DFT results

crystal	symmetry	case	functional	result
VZr2TiN4	Cmmm	-	LDA	net magnetic moment μ 0.08 Bohr magnetons per atom
Ag2InCl3	Immm	-	r2SCAN	highest phonon frequency at q = 0 for the cell used in the calculation 226.1 cm^-1
Ca3Al2O6	I4/mmm	at 6 GPa	HSE06	calculated band-gap energy 4.40 eV
monoclinic ordered Al0.5Ga0.5PO4	C2, no. 5	-	r2SCAN+rVV10	volume per atom 13.4 Å³/atom